Simulation summary

At the GFN1-xTB (tight binding) level, ordered In0.625Ga0.375N (space group P-4, tetragonal) (biaxially strained by +0.5% in the (001) plane) shows an energy relative to the unstrained cell of 0.271 meV/atom and a mean in-plane stress, positive in tension of 0.556 GPa.
At the PET-MAD-S 1.6 (machine-learned potential) level, orthorhombic InS (space group Pnnm) (-2.25% biaxial strain in the (001) plane, other dimensions held) (remark: doubtful: it relaxed to a cell whose proportions differ from the given one's by over 8%) shows an energy relative to the unstrained cell of 8.482 meV/atom and a mean in-plane stress, positive in tension of -2.608 GPa.
According to CHGNet 0.3.0+D3(BJ) (machine-learned potential), KLaO6Sn2 (space group P4/mmm, tetragonal) ([001] axis strained uniaxially by -1%) has an energy relative to the unstrained cell of 1.015 meV/atom and a uniaxial stress, positive in tension of -2.323 GPa.
According to PBEsol, LaH2F (space group P6/mmm) (+1.6% uniaxial strain along [11-20]) has an energy relative to the unstrained cell of 1.144 meV/atom and a uniaxial stress, positive in tension of 1.543 GPa.
At the MEAM (force field) level, CoFeNi (space group Imm2, orthorhombic) (biaxially strained by +2% in the (001) plane) shows an energy relative to the unstrained cell of 8.580 meV/atom and a mean in-plane stress, positive in tension of 5.957 GPa.
At the PBE+D3(BJ) level, BiSbTe2 (space group P3m1, trigonal) ([1-100] axis strained uniaxially by +2.4%) shows an energy relative to the unstrained cell of 2.461 meV/atom and a uniaxial stress, positive in tension of 1.009 GPa.
At the MACE-MPA-0 (machine-learned potential) level, SrTl (space group Pm-3m) (-1.2% biaxial strain in the (001) plane) shows an energy relative to the unstrained cell of 1.549 meV/atom and a mean in-plane stress, positive in tension of -0.594 GPa.
According to PET-OMat-S (machine-learned potential), PtRh2Ru3 (space group P3m1, trigonal) (biaxially strained by -3% in the (0001) plane) has an energy relative to the unstrained cell of 44.65 meV/atom and a mean in-plane stress, positive in tension of -18.20 GPa.
According to PBEsol, wolframite-type scandium niobate (space group P2/c, monoclinic) (biaxially strained by +2% in the (001) plane) has an energy relative to the unstrained cell of 7.581 meV/atom and a mean in-plane stress, positive in tension of 5.409 GPa.
At the PET-MAD-S 1.6 (machine-learned potential) level, Y2Se2HI (space group Pmm2) (-1.5% biaxial strain in the (010) plane) shows an energy relative to the unstrained cell of 3.168 meV/atom and a mean in-plane stress, positive in tension of -1.427 GPa.
According to PBEsol, Cr3O8W (space group Cmmm, orthorhombic) (+1.6% biaxial strain in (001), no Poisson relaxation) (remark: doubtful) has an energy relative to the unstrained cell of 7.481 meV/atom.
According to GFN1-xTB (tight binding), AlGa2In3N6 (space group P31m, trigonal) ([0001] axis strained uniaxially by -1.5%) has an energy relative to the unstrained cell of 1.349 meV/atom and a uniaxial stress, positive in tension of -1.911 GPa.
According to PET-OMAD-S (machine-learned potential), HfTiNb2Si4 (space group Pm) (+1.5% biaxial strain in the (100) plane) has an energy relative to the unstrained cell of 7.235 meV/atom and a mean in-plane stress, positive in tension of 4.947 GPa.
At the CHGNet 0.3.0 (machine-learned potential) level, GeSn2Te3 (space group P-3m1, trigonal) (shear strain of +1.8% between the [1-100] and [11-20] directions) shows an energy relative to the unstrained cell of 0.093 meV/atom and a shear stress of 0.056 GPa.
At the MACE-MPA-0 (machine-learned potential) level, tausonite (strontium titanate) ([111] axis strained uniaxially by +2.25%) shows an energy relative to the unstrained cell of 5.112 meV/atom and a uniaxial stress, positive in tension of 5.882 GPa.
At the PET-OMat-S (machine-learned potential) level, CuHf2Ni (space group Amm2, orthorhombic) (biaxially strained by -0.8% in the (010) plane) shows an energy relative to the unstrained cell of 1.055 meV/atom and a mean in-plane stress, positive in tension of -1.335 GPa.
According to PBEsol, kesterite-type CZTS ([001] axis strained uniaxially by +1%) has an energy relative to the unstrained cell of 0.293 meV/atom and a uniaxial stress, positive in tension of 0.530 GPa.
According to PBE, In2GaP2As (space group Imm2) (+1.5% biaxial strain in the (001) plane, other dimensions held) has an energy relative to the unstrained cell of 4.446 meV/atom and a mean in-plane stress, positive in tension of 1.851 GPa.
According to PET-OMat-S (machine-learned potential), FeMn2Te3 (space group R-3c, rhombohedral) (biaxially strained by -1.5% in the (0001) plane) has an energy relative to the unstrained cell of 2.013 meV/atom and a mean in-plane stress, positive in tension of -1.168 GPa.
According to PBEsol, ordered Sn0.25Ge0.25Si0.5O2 (space group P1, triclinic) (biaxially strained by -2.4% in the (001) plane) has an energy relative to the unstrained cell of 2.368 meV/atom and a mean in-plane stress, positive in tension of -0.709 GPa.
According to GFN1-xTB (tight binding), alpha-silicon nitride ([1-100] axis strained uniaxially by -2%) (remark: doubtful: it includes the strain energy of another functional's geometry) has an energy relative to the unstrained cell of 15.15 meV/atom.
At the MACE-MPA-0 (machine-learned potential) level, ordered Mg0.2Zn0.8O (space group Cm, monoclinic) (-3.6% biaxial strain in (100), no Poisson relaxation) shows an energy relative to the unstrained cell of 31.76 meV/atom and a mean in-plane stress, positive in tension of -12.18 GPa.
According to EAM (force field), Fe2Ni (space group P-3m1, trigonal) (biaxially strained by +1% in the (0001) plane) has an energy relative to the unstrained cell of 2.101 meV/atom and a mean in-plane stress, positive in tension of 2.854 GPa.
At the MACE-MPA-0 (machine-learned potential) level, rhombohedral iron(III) fluoride (shear strain of +1.12% between the [11-20] and [1-100] directions) shows an energy relative to the unstrained cell of 0.265 meV/atom and a shear stress of 0.526 GPa.